RPBE//rev-vdW-DF2 predicts that the reaction CH3CH2I* → CH2CH2I* + H* on Mo(110) precovered with 1.1 PhMe per nm² (1.75 nm² cell) (remark: the path may rise further; any barrier to entering the layer is left out; only an estimate, as no saddle converged; further bonds break past the saddle; the top lies below the separated reactants or products) has an energy of the transition state relative to the gas-phase reactant of -0.05 eV.

optB88-vdW//rev-vdW-DF2 predicts that the dissociation of adsorbed HCOOH into HCOO* and H* on Ir(111) bearing 1.9 hexafluoroacetylacetonate per nm² (1.61 nm² cell, hfac: hexafluoroacetylacetonate) (remark: the same calculation in rev-vdW-DF2 missed its lab check on clean surfaces' barriers; any barrier to entering the layer is left out) has an energy of the transition state relative to the gas-phase reactant of -0.38 eV.

RPBE//rev-vdW-DF2 gives the reaction Ru(C2H5)Cp(CO)2* → Ru(C2H5)Cp(CO)* + CO* on Ru(0001) precovered with 3.1 C2H5 per nm² (1.59 nm² cell) (remark: the barrier may be too high, as the path starts above the reactants' lowest state; any barrier to entering the layer is left out) an energy of the transition state relative to the gas-phase reactant of 0.68 eV.